Compound, System, Method, Remark, Initial-state contribution to the O 1s binding energy shift from the average over O atoms in the defect-free film [eV], "O 1s binding energy shift in the initial-state approximation, relative to the same atom without the defect [eV]"
amorphous InGaZnO4 with a low mass density of 5.24 g cm⁻³, "O atom (bonded to 2 In and 1 Ga; 3.12 Å from the defect) at interstitial H (charge -1; as H on metal; nearest metals Zn at 1.6 Å, Zn at 1.7 Å, Ga at 3.0 Å, In at 3.1 Å and Zn at 3.1 Å)", r²SCAN, "not checked against measurements; a learned potential made the glass; usually not the lowest form at this charge; includes a lasting rearrangement of the glass; without the cell's charged background, about 0.2 eV higher per unit of positive charge; with the core hole its sign may differ", -0.72, -0.10
a-In–Ga–Zn–O with cation ratio In:Ga:Zn = 1:3:2, "O atom (neighbours Ga at 1.91 Å (which has 4 O), In at 2.14 Å (5 O), In at 2.14 Å (5 O), Zn at 2.43 Å (4 O); 2.69 Å from the defect) at an O vacancy holding one H (charge -1; as H on metal; the missing O was bonded to 1 In and 2 Ga; nearest metals Ga at 1.5 Å, Ga at 1.7 Å, In at 2.7 Å, Zn at 3.1 Å and In at 3.5 Å)", r²SCAN, "not checked against measurements; a learned potential made the glass; metals trap two of the electrons, and in HSE06 such forms are almost never as stable as charge +1; without the cell's charged background, about 0.2 eV higher per unit of positive charge; with the core hole its sign may differ", -0.38, -0.85
a-In–Ga–Zn–O with cation ratio In:Ga:Zn = 1:2:1, "O atom (bonded to 1 Ga and 3 Zn; 3.64 Å from the defect) at an O vacancy holding two H (charge +2; as one H on metal and a hydroxyl; the missing O was bonded to 1 In, 2 Ga and 1 Zn; nearest metals Zn at 1.8 Å, In at 2.0 Å, Ga at 2.4 Å, Ga at 2.8 Å and Ga at 3.2 Å)", r²SCAN, "not checked against measurements; a learned potential made the glass; includes a lasting rearrangement of the glass; without the cell's charged background, about 0.2 eV higher per unit of positive charge; with the core hole its sign may differ", 0.59, 0.12
a-In–Ga–Zn–O with cation ratio In:Ga:Zn = 4:2:3, "O atom (bonded to 2 In, 1 Ga and 1 Zn; 3.46 Å from the defect) at an O vacancy (charge +2; the missing O was bonded to 3 In; nearest metals In at 2.3 Å, In at 2.4 Å, In at 2.7 Å, Ga at 3.0 Å and Zn at 3.1 Å)", r²SCAN, "not checked against measurements; a learned potential made the glass; includes a lasting rearrangement of the glass; without the cell's charged background, about 0.2 eV higher per unit of positive charge; with the core hole its sign may differ", 0.01, 0.13